DFT results

1. diiron silicide (P-62m): HSE theoretical bandgap energy 0.00 eV